DFT results

[r2SCAN] interstitial O in amorphous InGaZnO4 (cooled at 3 K/ps), charge 0, as a peroxide ion, with O bonded to In at 2.19 Å, In at 2.22 Å, Zn at 2.26 Å, and O bonded to Ga at 2.10 Å, Zn at 2.11 Å (remark: a learned potential made the glass): O–O bond distance = 1.492 Å, highest harmonic frequency from a partial Hessian of the defect atoms only = 823 1/cm, avg. Bader charge per atom of that O = -0.72 e
[HISS] alpha-quartz SiO2 (space group P3221), vacancy of Si, net spin 0 μB at charge 0 and 1 μB at charge -1, in a metastable form at charge 0 (remark: may be a broken-symmetry spin state; one charge is never the lowest (negative U); such values missed their lab check): vertical emission energy for radiative electron capture at charge state 0 = 3.22 eV, vertical optical ionization energy, electron to the conduction band, initial charge state -1 = 7.16 eV, vertical photoluminescence energy for hole capture at charge -1 = 1.82 eV, vertical optical transition energy for hole ionization at q = 0 = 5.75 eV